Computed values

Calculations on monoclinic V₂MoO₈ in C2/m with r2SCAN+rVV10 yield a formation energy of -2.28 eV per atom.

With r2SCAN meta-GGA, we obtain for LiCo2O4 in Fd-3m a calculated bandgap energy of 0.00 eV.

With r2SCAN meta-GGA, we obtain for triclinic GaZr₂MoN₅ in P1 (treated as non-magnetic) a ρ of 6.28 g/cm^3 and a cohesion energy of 6.05 eV per atom.

Calculations on orthorhombic Sr₃Ta₃Ni₄ in Cmcm with r2SCAN meta-GGA (remark: the magnetic order is undecided) yield a magnetic moment of 0.01 μB/atom.

Calculations on trigonal Mo₃N₄ in P3̄m1 with r2SCAN meta-GGA yield a ρ of 7.67 g/cm^3, a cohesion energy of 5.40 eV per atom and a DOS at E_F of 0.43 per eV per atom.

With r2SCAN meta-GGA, we obtain for CoNiIr3In2 in Cm a maximum magnetic moment on an individual atom of 1.94 Bohr magnetons, a saturation magnetic polarisation J_s of 0.33 T, a Fermi-level spin polarization magnitude of 29 % and an energy by which FM order is favored over the best competing order of 29 meV per magnetic atom.

Calculations on cubic Pd₃Cu₄Ag in Im3̄m with r2SCAN meta-GGA yield a calculated bandgap energy of 0.00 eV.

Calculations on LiScTe2 in P-3m1 with HSE06 hybrid DFT yield a calculated bandgap energy of 1.18 eV.